formula, symmetry, system, functional, remark, total magnetic moment per atom [Bohr magnetons per atom]
H4MnNBr3, P63, -, DFT (PBEsol), not the ground state, 0.56
Ni3Pd2PtMnFe, Pm, P = 6 GPa, HSE06 hybrid DFT, doubtful: the cell isn't fully relaxed, 1.38